Q: What does DFT-PBEsol give for TaVGe2Si2 (Amm2)?
A: The intrinsic resistivity at 300 K is 11.6 uOhm cm.

Task: estimate the DFT-HSE06 result for monoclinic KSc$_2$NbO$_6$ (C2/m).
Answer: atomic volume 12.6 Å³/atom